{"compound": "the gas-phase reaction GeH3Cl → GeH3 + Cl", "method": "ωB97M(2)//PBE0-D3(BJ)", "bond dissociation enthalpy at 298 K [kJ/mol]": 402.3}
{"compound": "W", "space_group": "Im-3m", "system": "in tension along [221], other stresses relaxed", "method": "r²SCAN", "strain energy (at 15% tensile strain) [meV/atom]": 296.7, "strain energy (at 17.5% tensile strain) [meV/atom]": 380.1, "strain energy (at 20% tensile strain) [meV/atom]": 469.0, "strain energy (at 22.5% tensile strain) [meV/atom]": 562.2, "strain energy (at 25% tensile strain) [meV/atom]": 658.2, "strain energy (at 27.5% tensile strain) [meV/atom]": 754.9}
{"compound": "H⁻ + (CH3)2CN⁺ (rearranged) ion-pair channel of gas-phase NiPr under electron impact", "system": "parent molecule: isopropylnitrene", "method": "PBE0-D3(BJ)//ωB97X-D3(BJ)", "remark": "not checked against measurements", "thermochemical threshold energy at 0 K [eV]": 6.89}
{"compound": "amorphous InGaZnO4 of low density (4.75 g/cm³)", "system": "In atom (neighbours O at 2.13, 2.14, 2.14, 2.23 and 2.29 Å; H at 1.90 Å; nearest metal Zn at 2.99 Å; 1.9 Å from the defect) at interstitial H (charge -1; as H on metal; nearest metals In at 1.9 Å, In at 1.9 Å, Ga at 3.2 Å, Ga at 3.2 Å and Zn at 3.3 Å)", "method": "r²SCAN", "remark": "such values missed their lab check, which had only other elements; a learned potential made the glass; usually not the lowest form at this charge; includes a lasting rearrangement of the glass; the sign means little, as η is near 1", "quadrupole coupling C_Q of ¹¹⁵In [MHz]": 75, "field-gradient asymmetry η": 0.89}
{"compound": "β-Si3N4(0001) with 6.0 Cl and 6.0 NH per nm²", "system": "reaction Cl* + aniline → NHPh* + HCl, 1.50 nm² cell", "method": "ωB97M-V//r²SCAN+rVV10 with a CCSD(T) cluster correction", "remark": "not checked against measurements", "reaction energy (from the separated reactants to the adsorbed products) [eV]": -0.08, "reaction energy (from the separated reactants to the separated products) [eV]": 0.22, "desorption energy of the gaseous product [eV]": 0.29}
{"compound": "initially bare Si(100), with buckled dimers (p(2×2)), after adsorbing 10.2 Br per nm²", "system": "reaction Br(g) → Br(surface), 1.18 nm² cell", "method": "rev-vdW-DF2//r²SCAN+rVV10", "remark": "r2SCAN+rVV10 missed its lab check on metals; a rebuilt layer, which a real surface needn't reach", "mean reaction energy (from zero up to this coverage) [eV]": -2.99}
{"compound": "Si in place of C close to the boundary between the SiO2 film and the 4H-SiC(11-20) substrate", "system": "at a depth of 2.0 Å in the 4H-SiC from interface 2, site bound to 4 Si", "method": "HISS", "remark": "one site in one model; one charge is only metastable; the same calculation in HSE06 missed its lab check", "transition level above valence band of 4H-SiC (0/-1) [eV]": 3.74}
{"compound": "one H2S molecule on free-standing monolayer h-BN with a four-atom hole (one N and its three neighbours) whose 6 rim atoms are replaced by O", "method": "rev-vdW-DF2 on r²SCAN+rVV10 geometries", "remark": "r2SCAN+rVV10 missed its lab check on the few such cases measured; partly strain, at r2SCAN+rVV10's lattice constant", "energy relative to the free gas (at the transition state for passing through) [eV]": 2.18, "barrier to pass through the sheet from its physisorption well [eV]": 2.48}
{"compound": "amorphous oxide with a metal composition of In:Ga:Zn = 4:2:3", "system": "O atom (bonded to 1 In, 1 Ga and 1 Zn; 2.80 Å from the defect) at an O vacancy holding one H (charge +1; as H on metal; the missing O was bonded to 2 In and 2 Ga; nearest metals Ga at 1.8 Å, Ga at 2.1 Å, In at 2.5 Å, In at 2.5 Å and Zn at 3.2 Å)", "method": "r²SCAN", "remark": "not checked against measurements; a learned potential made the glass; without the cell's charged background, about 0.2 eV higher per unit of positive charge; with the core hole its sign may differ", "initial-state O 1s binding-energy shift (relative to its element's mean in the defect-free film) [eV]": 0.03, "initial-state O 1s binding-energy shift (relative to the same atom without the defect) [eV]": 0.31}
{"compound": "decomposition of adsorbed CCHCHCHCO to adsorbed CHCHCHC and adsorbed CO on the Ni(111) surface", "method": "r²SCAN+rVV10//rev-vdW-DF2", "remark": "the same calculation in rev-vdW-DF2 missed its lab check", "activation barrier from the adsorbed reactant [eV]": 0.55}
{"compound": "non-crystalline SiO2 with 4.1 surface OH groups per square nanometer", "system": "reaction O-H* + MoO2Cl2 → O-MoO2Cl* + HCl at a full inhibitor layer of pinacolborane (bound by HBpin + H* → BC6H12O2* + H2; 2.8 per nm²), A = 1.45 nm², P = 10 Pa", "method": "transition-state theory on rev-vdW-DF2//r²SCAN+rVV10", "remark": "not checked against measurements; one patch of a glass that a learned potential made; the reference layer relaxed to a lower form; the slab has a lower form; with estimated vibrations", "log10 of the net rate per site in s⁻¹, ignoring competing reactions (250 °C)": -15.5, "log10 of the net rate per site in s⁻¹, ignoring competing reactions (400 °C)": -12.1, "log10 of the net rate per site in s⁻¹, ignoring competing reactions (550 °C)": -9.9}
{"compound": "gas-phase reaction AlH2(OiPr) → AlH2(OH) + propene", "method": "PBE0-D3(BJ)", "remark": "not checked against measurements", "activation enthalpy at 298 K (one step) [kJ/mol]": 253.6, "activation entropy at 298 K and 1 bar (one step) [J/(mol K)]": 11}
{"compound": "monoclinic HfO2", "space_group": "P21/c", "system": "interstitial Au, net spin 1 μB at charge 0 and 0 μB at charge -1", "method": "HISS", "remark": "one charge is never the lowest (negative U); such values missed their lab check", "vertical emission energy if radiative (electron capture at charge 0) [eV]": 1.03, "vertical photoionization energy (electron release from charge -1) [eV]": 4.05}
{"compound": "CH2NC* → CHNC* + H* on Ru(0001)", "method": "optB88-vdW//rev-vdW-DF2", "remark": "not checked against measurements", "reaction energy (each species adsorbed separately) [eV]": 0.00}
{"compound": "amorphous Ga2O3", "system": "Ga atom (neighbours O at 1.82, 1.83, 1.88 and 1.96 Å; nearest metal Ga at 3.16 Å; 2.49 Å from the defect) at interstitial H (charge +1; as a hydroxyl; nearest metals Ga at 2.5 Å, Ga at 2.7 Å, Ga at 2.8 Å, Ga at 2.8 Å and Ga at 2.8 Å)", "method": "r²SCAN ΔSCF", "remark": "not checked against measurements; a learned potential made the glass; without the cell's charged background, about 0.2 eV higher per unit of positive charge", "core-level Ga 2p binding-energy shift (relative to its element's mean in the defect-free film) [eV]": 0.51}
{"compound": "amorphous oxide with a metal composition of In:Ga:Zn = 1:1:2", "system": "O atom (bonded to 1 In, 1 Ga and 2 Zn; 3.23 Å from the defect) at an O vacancy (charge 0; the missing O was bonded to 1 In, 1 Ga and 2 Zn; nearest metals In at 1.5 Å, Zn at 2.2 Å, Zn at 2.3 Å, Ga at 2.7 Å and Zn at 3.5 Å)", "method": "r²SCAN", "remark": "such values missed their lab check; a learned potential made the glass", "quadrupole coupling C_Q of ¹⁷O [MHz]": 2.95, "field-gradient asymmetry η": 0.72}